Computed values

formula	system	method	remark	result
a shorted capacitor of wurtzite AlN (0001) between Pt(111) electrodes	8 cation planes thick, fcc Pt strained to fit the film, abrupt single-domain model, with 1 N removed and 1 O added for each outermost cation at its top interface, polarized away from the top interface, planes counted from the interface that the polarization points away from	r2SCAN+rVV10	not checked against measurements; an electrode reconstructed	mean cation Bader charge in cation plane 1 2.45 e; mean cation Bader charge in cation plane 2 2.40 e; mean cation Bader charge in cation plane 3 2.40 e; mean cation Bader charge in cation plane 4 2.40 e; mean cation Bader charge in cation plane 5 2.40 e; mean cation Bader charge in cation plane 6 2.40 e
CoAl/Hf₀.₅Zr₀.₅O₂/CoAl capacitor (polar Pca2_1 (001) film, (110) electrodes, short-circuited)	8 cation planes thick, ordered alloy, CsCl-type CoAl strained to fit the film, abrupt single-domain model, polarization counted from cubic fluorite, polarized from bottom to top, with one O vacancy in the outermost layer at the top interface, one per 79 Å², neutral cell, planes counted from the interface that the polarization points away from	r2SCAN+rVV10	not checked against measurements; the electrode is strained by up to 6.9%; the defect may be spread over several sites	mean cation Bader charge in cation plane 1 2.54 e; mean cation Bader charge in cation plane 2 2.67 e; mean cation Bader charge in cation plane 3 2.67 e; mean cation Bader charge in cation plane 4 2.67 e; mean cation Bader charge in cation plane 5 2.67 e; mean cation Bader charge in cation plane 6 2.67 e
a shorted capacitor of polar (Pca21) Hf0.5Zr0.5O2 (001) between Ti-ended TiN(111) electrodes	8 cation planes thick, ordered alloy, rock-salt TiN strained to fit the film, abrupt single-domain model, polarization counted from cubic fluorite, polarized from bottom to top, with one added H atom between cation planes 2 and 3 from the bottom, one per 79 Å², neutral cell, planes counted from the interface that the polarization points away from	r2SCAN+rVV10	not checked against measurements; the defect may be spread over several sites; the film became distorted at an interface	mean cation Bader charge in cation plane 1 2.23 e; mean cation Bader charge in cation plane 2 2.65 e; mean cation Bader charge in cation plane 3 2.66 e; mean cation Bader charge in cation plane 4 2.67 e; mean cation Bader charge in cation plane 5 2.67 e; mean cation Bader charge in cation plane 6 2.63 e
hexagonal wurtzite Al₀.₆₇Sc₀.₃₃N(0001) slab between the Ti-terminated (111) surfaces of two TiN electrodes shorted together	8 cation planes thick, ordered alloy with zigzag chains of the rarer cation, rock-salt TiN strained to fit the film, abrupt single-domain model, polarized from bottom to top, with one added H atom in the layer of cation plane 6 from the bottom, one per 55 Å², neutral cell, planes counted from the interface that the polarization points away from	r2SCAN+rVV10	not checked against measurements; the electrode is strained by up to 5.6%	mean cation Bader charge in cation plane 1 2.14 e; mean cation Bader charge in cation plane 2 2.23 e; mean cation Bader charge in cation plane 3 2.23 e; mean cation Bader charge in cation plane 4 2.23 e; mean cation Bader charge in cation plane 5 2.23 e; mean cation Bader charge in cation plane 6 2.23 e
hexagonal wurtzite Ga₀.₆₇Sc₀.₃₃N(0001) slab between the Zr-terminated (111) surfaces of two ZrN electrodes shorted together	8 cation planes, zigzag-chain ordering, coherently strained B1 ZrN, single domain, planes numbered from the P-tail interface	r2SCAN+rVV10	not checked against measurements; an interface reacted	mean cation Bader charge in cation plane 1 1.55 e; mean cation Bader charge in cation plane 2 1.67 e; mean cation Bader charge in cation plane 3 1.69 e; mean cation Bader charge in cation plane 4 1.70 e; mean cation Bader charge in cation plane 5 1.70 e; mean cation Bader charge in cation plane 6 1.69 e
shorted MIM capacitor with a wurtzite Al₀.₆₇Sc₀.₃₃N(0001) dielectric and W(110) electrodes	8 cation planes thick, ordered alloy with zigzag chains of the rarer cation, bcc W strained to fit the film, abrupt single-domain model, polarized from bottom to top, with one N moved from the film's outermost layer into the electrode at the top interface, one per 83 Å², neutral cell, planes counted from the interface that the polarization points away from	r2SCAN+rVV10	not checked against measurements	mean cation Bader charge in cation plane 1 2.18 e; mean cation Bader charge in cation plane 2 2.22 e; mean cation Bader charge in cation plane 3 2.23 e; mean cation Bader charge in cation plane 4 2.23 e; mean cation Bader charge in cation plane 5 2.23 e; mean cation Bader charge in cation plane 6 2.22 e
hexagonal wurtzite ZnO(0001) slab between the Ti-terminated (111) surfaces of two TiN electrodes shorted together	8 cation planes thick, rock-salt TiN strained to fit the film, single domain, planes counted from the interface that the polarization points away from	r2SCAN+rVV10	not checked against measurements; an interface reacted	mean cation Bader charge in cation plane 1 0.84 e; mean cation Bader charge in cation plane 2 1.22 e; mean cation Bader charge in cation plane 3 1.25 e; mean cation Bader charge in cation plane 4 1.26 e; mean cation Bader charge in cation plane 5 1.26 e; mean cation Bader charge in cation plane 6 1.26 e
shorted MIM capacitor with a wurtzite AlN(0001) dielectric and W(110) electrodes	8 cation planes thick, bcc W strained to fit the film, abrupt single-domain model, polarized from bottom to top, with one N vacancy in the layer of cation plane 6 from the bottom, one per 42 Å², neutral cell, planes counted from the interface that the polarization points away from	r2SCAN+rVV10	not checked against measurements	mean cation Bader charge in cation plane 1 2.39 e; mean cation Bader charge in cation plane 2 2.40 e; mean cation Bader charge in cation plane 3 2.40 e; mean cation Bader charge in cation plane 4 2.40 e; mean cation Bader charge in cation plane 5 2.28 e; mean cation Bader charge in cation plane 6 2.17 e
shorted capacitor of monoclinic (P21/c) HfO2 (001) between RuAl(110) electrodes	8 cation planes thick, clamped to the polar phase's lattice, twofold axis a along the polar phase's long axis, CsCl-type RuAl strained to fit the film, abrupt single-domain model, planes counted from an interface, mean of both sides	r2SCAN+rVV10	not checked against measurements	mean cation Bader charge in cation plane 1 2.44 e; mean cation Bader charge in cation plane 2 2.64 e; mean cation Bader charge in cation plane 3 2.64 e; mean cation Bader charge in cation plane 4 2.64 e
orthorhombic (Pca2_1) Hf₀.₅Zr₀.₅O₂(111) ferroelectric capacitor with Ru(0001) electrodes at zero bias	6 cation planes thick, ordered alloy, hcp Ru strained to fit the film, abrupt single-domain model, polarization counted from cubic fluorite, with V in place of all the outermost cations and 1/2 O added for each outermost cation at its top interface, polarized away from the top interface, planes counted from the interface that the polarization points away from	r2SCAN+rVV10	not checked against measurements	mean cation Bader charge in cation plane 1 2.18 e; mean cation Bader charge in cation plane 2 2.67 e; mean cation Bader charge in cation plane 3 2.67 e; mean cation Bader charge in cation plane 4 2.67 e; mean cation Bader charge in cation plane 5 2.67 e; mean cation Bader charge in cation plane 6 2.53 e
shorted MIM capacitor with a wurtzite Ga₀.₆₇Sc₀.₃₃N(0001) dielectric and Ag(111) electrodes	film thickness: 8 cation planes, alloy order: zigzag minority-cation chains, electrodes: fcc Ag strained to the film, interfaces: abrupt, single domain, plane order: tail to head of P	r2SCAN+rVV10	not checked against measurements	mean cation Bader charge in cation plane 1 1.67 e; mean cation Bader charge in cation plane 2 1.70 e; mean cation Bader charge in cation plane 3 1.70 e; mean cation Bader charge in cation plane 4 1.70 e; mean cation Bader charge in cation plane 5 1.70 e; mean cation Bader charge in cation plane 6 1.70 e
short-circuited TiN(111)/ZrO₂(001)/TiN(111) capacitor with a polar Pca2_1 film and Ti-terminated electrodes	8 cation planes thick, rock-salt TiN strained to fit the film, abrupt single-domain model, polarization counted from cubic fluorite, polarized from bottom to top, with one O moved from the film's outermost layer into the electrode at the bottom interface, one per 80 Å², neutral cell, planes counted from the interface that the polarization points away from	r2SCAN+rVV10	not checked against measurements; an electrode reconstructed; the defect may be spread over several sites	mean cation Bader charge in cation plane 1 2.19 e; mean cation Bader charge in cation plane 2 2.62 e; mean cation Bader charge in cation plane 3 2.68 e; mean cation Bader charge in cation plane 4 2.68 e; mean cation Bader charge in cation plane 5 2.68 e; mean cation Bader charge in cation plane 6 2.67 e
orthorhombic (Pca2_1) ZrO₂(111) ferroelectric capacitor with Re(0001) electrodes at zero bias	6 cation planes thick, hcp Re strained to fit the film, abrupt single-domain model, polarization counted from cubic fluorite, planes counted from the interface that the polarization points away from	r2SCAN+rVV10	not checked against measurements	mean cation Bader charge in cation plane 1 2.57 e; mean cation Bader charge in cation plane 2 2.68 e; mean cation Bader charge in cation plane 3 2.68 e; mean cation Bader charge in cation plane 4 2.68 e; mean cation Bader charge in cation plane 5 2.68 e; mean cation Bader charge in cation plane 6 2.46 e
short-circuited TiN(111)/HfO₂(001)/TiN(111) capacitor with a polar Pca2_1 film and Ti-terminated electrodes	8 cation planes thick, rock-salt TiN strained to fit the film, abrupt single-domain model, polarization counted from cubic fluorite, with 1/2 F added for each outermost cation at its top interface, polarized toward the top interface, planes counted from the interface that the polarization points away from	r2SCAN+rVV10	not checked against measurements	mean cation Bader charge in cation plane 1 2.16 e; mean cation Bader charge in cation plane 2 2.65 e; mean cation Bader charge in cation plane 3 2.66 e; mean cation Bader charge in cation plane 4 2.66 e; mean cation Bader charge in cation plane 5 2.66 e; mean cation Bader charge in cation plane 6 2.65 e
a shorted capacitor of polar (Pca21) Hf0.5Zr0.5O2 (111) between Pt(111) electrodes	6 cation planes thick, ordered alloy, fcc Pt strained to fit the film, abrupt single-domain model, polarization counted from cubic fluorite, with Ta in place of all the outermost cations and 1/2 O added for each outermost cation at its top interface, polarized away from the top interface, planes counted from the interface that the polarization points away from	r2SCAN+rVV10	not checked against measurements; an electrode reconstructed	mean cation Bader charge in cation plane 1 2.91 e; mean cation Bader charge in cation plane 2 2.67 e; mean cation Bader charge in cation plane 3 2.67 e; mean cation Bader charge in cation plane 4 2.67 e; mean cation Bader charge in cation plane 5 2.67 e; mean cation Bader charge in cation plane 6 2.58 e
short-circuited TaN(111)/Hf₀.₅Zr₀.₅O₂(001)/TaN(111) capacitor with a polar Pca2_1 film and Ta-terminated electrodes	8 cation planes thick, ordered alloy, rock-salt TaN strained to fit the film, abrupt single-domain model, polarization counted from cubic fluorite, with 1/2 O added and 1/2 H added for each outermost cation at its top interface, polarized away from the top interface, planes counted from the interface that the polarization points away from	r2SCAN+rVV10	not checked against measurements; an electrode reconstructed	mean cation Bader charge in cation plane 1 2.58 e; mean cation Bader charge in cation plane 2 2.66 e; mean cation Bader charge in cation plane 3 2.67 e; mean cation Bader charge in cation plane 4 2.67 e; mean cation Bader charge in cation plane 5 2.67 e; mean cation Bader charge in cation plane 6 2.67 e
orthorhombic (Pca2_1) Hf₀.₅Zr₀.₅O₂(001) ferroelectric capacitor with W(110) electrodes at zero bias	8 cation planes thick, ordered alloy, bcc W strained to fit the film, abrupt single-domain model, polarization counted from cubic fluorite, with Zr in place of all the outermost cations at its top interface, polarized toward the top interface, planes counted from the interface that the polarization points away from	r2SCAN+rVV10	not checked against measurements	mean cation Bader charge in cation plane 1 2.45 e; mean cation Bader charge in cation plane 2 2.67 e; mean cation Bader charge in cation plane 3 2.67 e; mean cation Bader charge in cation plane 4 2.67 e; mean cation Bader charge in cation plane 5 2.67 e; mean cation Bader charge in cation plane 6 2.67 e
shorted capacitor of polar (Pca21) Hf0.5Zr0.5O2 (001) on Ti-ended TiN(111) and under RuAl(110)	8 cation planes thick, ordered alloy, rock-salt TiN and CsCl-type RuAl strained to fit the film, abrupt single-domain model, polarization counted from cubic fluorite, polarized toward the top interface, planes counted from the interface that the polarization points away from	r2SCAN+rVV10	not checked against measurements	mean cation Bader charge in cation plane 1 2.23 e; mean cation Bader charge in cation plane 2 2.66 e; mean cation Bader charge in cation plane 3 2.67 e; mean cation Bader charge in cation plane 4 2.67 e; mean cation Bader charge in cation plane 5 2.67 e; mean cation Bader charge in cation plane 6 2.67 e